Computed values

According to PBEsol, Sn (tin) (space group P$\bar{6}$2m, #189) has a density of states within about 0.2 eV of the Fermi level of 0.571 states/eV per atom.

According to LDA, Cu$_{2}$In (space group Cmcm, #63) has a density of states within about 0.2 eV of the Fermi level of 0.271 states/eV per atom.

At the PBEsol level, SrMgZn$_{4}$ (space group P6/mmm, #191) shows a density of states within about 0.2 eV of the Fermi level of 0.416 states/eV per atom, a Drude plasma energy (mean over directions) of 5.750 eV, a Drude plasma energy (in the basal plane) of 6.754 eV, a Drude plasma energy (along c) of 2.820 eV, a resistivity times mean free path, ρλ (mean over directions) of 12.88 10⁻¹⁶ Ω m² and a resistivity times mean free path, ρλ (in the basal plane) of 9.717 10⁻¹⁶ Ω m².

According to r²SCAN, Hf$_{2}$V$_{3}$Pt (space group R$\bar{3}$m, #166) (uniaxial [0001] strain of -0.75%) has a density of states within about 0.2 eV of the Fermi level of 0.787 states/eV per atom, an energy relative to the unstrained cell of 0.743 meV/atom and a uniaxial stress, positive in tension of -1.771 GPa.

At the LDA level, CsCu$_{4}$P$_{3}$ (space group R$\bar{3}$m, #166) shows a density of states within about 0.2 eV of the Fermi level of 0.463 states/eV per atom.

At the PBEsol level, HfNb2TaN4 (space group P3m1) (on the lattice of HfNb2VN4) shows a density of states within about 0.2 eV of the Fermi level of 0.183 states/eV per atom.

According to r²SCAN, PdPtAuCu$_{2}$ (space group Cm, #8) has a density of states within about 0.2 eV of the Fermi level of 0.391 states/eV per atom.

According to HSE06, LaInAl (space group P6$_{3}$/mmc, #194) (remark: doubtful: it relaxed to a cell whose proportions differ from the given one's by over 8%) has a density of states within about 0.2 eV of the Fermi level of 0.462 states/eV per atom, a shear modulus (Hill average) of 37.19 GPa, a Young's modulus (Hill average) of 90.80 GPa, an elastic constant C11 of 147.1 GPa, an elastic constant C12 of 27.26 GPa and an elastic constant C13 of 48.47 GPa.

At the LDA level, CaRh$_{3}$SiGe (space group P$\bar{6}$m2, #187) shows a density of states within about 0.2 eV of the Fermi level of 0.374 states/eV per atom.

According to HISS, CsCuF$_{5}$ (space group C2/m, #12) (lattice parameters set to CsAgF$_{5}$ values) (remark: doubtful) has a density of states within about 0.2 eV of the Fermi level of 0.078 states/eV per atom.

At the revTPSS level, TiAu5 (space group P-62m) (remark: doubtful: the average over energy may be far from the value at the Fermi level itself, and can even change the other way) shows a density of states within about 0.2 eV of the Fermi level of 0.638 states/eV per atom.

According to HSE06, D022 TaPd$_{3}$ (space group I4/mmm, #139) (+1.5% isotropic strain within the (001) plane) has a density of states within about 0.2 eV of the Fermi level of 0.282 states/eV per atom, a mean Fermi velocity of 6.724 10⁵ m/s, an energy relative to the unstrained cell of 6.851 meV/atom and a mean in-plane stress, positive in tension of 4.718 GPa.

According to PBEsol+SOC, NbCu$_{2}$Pt (space group P4/mmm, #123) has a density of states within about 0.2 eV of the Fermi level of 1.195 states/eV per atom and a mean Fermi velocity of 2.888 10⁵ m/s.

According to MS-PBEl, PdNiGeSi (space group Pmn21) (remark: doubtful) has a density of states within about 0.2 eV of the Fermi level of 0.258 states/eV per atom.

At the PBEsol level, Ga$_{3}$Al$_{2}$N$_{4}$P (space group R3m, #160) (+1% isotropic strain within the (10$\bar{1}$0) plane) shows a density of states within about 0.2 eV of the Fermi level of 0.071 states/eV per atom, an energy relative to the unstrained cell of 2.533 meV/atom and a mean in-plane stress, positive in tension of 3.184 GPa.

At the TM level, Nb$_{3}$Mo$_{5}$ (space group Amm2, #38) shows a density of states within about 0.2 eV of the Fermi level of 0.565 states/eV per atom.

At the PBEsol level, Sc$_{2}$ZrZnN (space group P4/mmm, #123) shows a density of states within about 0.2 eV of the Fermi level of 0.399 states/eV per atom, a shear modulus (Hill average) of 94.14 GPa, a Young's modulus (Hill average) of 226.8 GPa, an elastic constant C11 of 256.9 GPa, an elastic constant C12 of 55.58 GPa and an elastic constant C13 of 54.97 GPa.

According to HSE03+SOC, HfGe2 (space group Cmcm) (-2% uniaxial strain along [001]) has a density of states within about 0.2 eV of the Fermi level of 0.255 states/eV per atom.

At the r²SCAN-L level, MnRhPtSn (space group F$\bar{4}$3m, #216) shows a density of states within about 0.2 eV of the Fermi level of 0.736 states/eV per atom, a mean Fermi velocity of 4.476 10⁵ m/s, a spin polarisation near the Fermi level of -32.91 % and a largest spin moment on one atom of 3.966 μB.

At the r²SCAN level, Zr$_{3}$Mg$_{2}$ (space group R$\bar{3}$m, #166) shows a density of states within about 0.2 eV of the Fermi level of 1.278 states/eV per atom.

According to r²SCAN+rVV10+SOC, La$_{2}$Rh$_{4}$NiPdB$_{2}$ (space group I4/mmm, #139) (uniaxial [001] strain of +3%) has a density of states within about 0.2 eV of the Fermi level of 0.196 states/eV per atom, an energy relative to the unstrained cell of 8.901 meV/atom and a uniaxial stress, positive in tension of 6.176 GPa.

According to PBEsol, AgCu$_{2}$Al (space group Ama2, #40) (lattice parameters set to AgCu$_{2}$Sn values) has a density of states within about 0.2 eV of the Fermi level of 0.357 states/eV per atom.

At the r²SCAN level, Cd3SnSe2Te2 (space group Fmm2) shows a density of states within about 0.2 eV of the Fermi level of 0.140 states/eV per atom.

At the HSE06 level, Nb$_{5}$Mo (space group Cmmm, #65) (remark: doubtful: it relaxed to a cell whose proportions differ from the given one's by over 8%) shows a density of states within about 0.2 eV of the Fermi level of 0.854 states/eV per atom.

At the LDA level, WO2 (space group Fm-3m) (+0.5% biaxial strain in the (001) plane) shows a density of states within about 0.2 eV of the Fermi level of 1.341 states/eV per atom, a mean Fermi velocity of 2.153 10⁵ m/s, an energy relative to the unstrained cell of 0.086 meV/atom and a mean in-plane stress, positive in tension of 0.506 GPa.

According to r²SCAN, Pt$_{5}$RuGe$_{2}$Si (space group Amm2, #38) has a density of states within about 0.2 eV of the Fermi level of 0.420 states/eV per atom.

At the BEEF-vdW level, V$_{5}$Ni (space group P2/m, #10) shows a density of states within about 0.2 eV of the Fermi level of 1.317 states/eV per atom.

At the AM05 level, Ir$_{2}$InAl (space group P4/mmm, #123) shows a density of states within about 0.2 eV of the Fermi level of 0.324 states/eV per atom and a mean Fermi velocity of 7.297 10⁵ m/s.

At the optB88-vdW level, V$_{3}$Mo$_{5}$ (space group P4/mmm, #123) (remark: doubtful: the average over energy may be far from the value at the Fermi level itself, and can even change the other way) shows a density of states within about 0.2 eV of the Fermi level of 0.574 states/eV per atom.

According to r²SCAN+SOC, Lu$_{2}$N (space group R$\bar{3}$m, #166) has a density of states within about 0.2 eV of the Fermi level of 0.580 states/eV per atom and a mean Fermi velocity of 3.802 10⁵ m/s.

At the BLYP level, Pd$_{5}$Tl (space group Cmmm, #65) shows a density of states within about 0.2 eV of the Fermi level of 1.109 states/eV per atom.

At the MS2 level, MgLaPd2Ga (space group I-4m2) shows a density of states within about 0.2 eV of the Fermi level of 0.558 states/eV per atom.